Simulation summary

## cyclo[CCCH(O)CHCHCH]* → CHCHCHCCCHO* on Mo(110)
harmonic transition-state theory on r2SCAN+rVV10//rev-vdW-DF2 results
remark: the same calculation in rev-vdW-DF2 missed its lab check on barriers
log10 of the forward rate constant in s⁻¹ at 200 °C: 4.5
log10 of the forward rate constant in s⁻¹ at 300 °C: 6.1
log10 of the forward rate constant in s⁻¹ at 400 °C: 7.2
log10(k_rev/s⁻¹) at 300 °C: -1.8